formula, functional, remark, result
single Se atom on free-standing graphene with a divacancy whose 4 edge carbons are substituted by O, r2SCAN+rVV10, r2SCAN+rVV10 missed the one such barrier measured; bonds of the sheet break open; the atom probably desorbs more easily than it passes, barrier height for translocation through the sheet starting from where it lands 2.13 eV
one vanadium atom on an unsupported 1H-WSe2 monolayer with two neighbouring columns of selenium removed, HSE06+rVV10 on r2SCAN+rVV10 geometries, not checked against measurements; leaving the opening costs more, cross-layer diffusion barrier starting at the landing site 1.19 eV
lone yttrium atom on a free-standing one-layer 1H-MoTe2 membrane with one missing Te atom in the top face, RPBE on r2SCAN+rVV10 geometries, "not checked against measurements; from below, a trap on the path costs more to leave; the highest hop lies on one face, not in the crossing", "E_a for penetration of the sheet from above, from the landing site 3.41 eV; permeation barrier through the sheet from the lower side, relative to the adsorption site where the atom lands 0.11 eV"
"one In atom on free-standing pristine monolayer 1H-MoS2, at 2% biaxial tension", rev-vdW-DF2 on r2SCAN+rVV10 geometries, not checked against measurements, cross-layer diffusion barrier starting at the landing site 5.67 eV